Calculations on a polar o-phase (Pca21) HfO2 (101) film with 8 layers of metal ions and vacuum on both sides (polar axis c, with 1 × (3 O replaced by 2 N) on each face per 36 Å² cell, faces named by its polarization as cut) with HSE06 on r2SCAN+rVV10 geometries (remark: not checked against measurements; the film left that phase as it relaxed, and what it became depends on the search) yield a surface excess energy per unit area, averaged over the top and bottom surfaces and referenced to the crystal and free NH3 and H2O at 0 K of 3.395 J m⁻², a ΔE vs. bulk m-phase (P21/c) and free NH3 and H2O at 0 K of 1036.6 meV per cation, a formation energy from the clean slab per 2 N substituted for 3 O (NH3 consumed, H2O released, negative if exothermic) of 3.344 eV and a vacuum level offset ΔE_vac (positive polar face minus negative polar face) of 0.01 eV.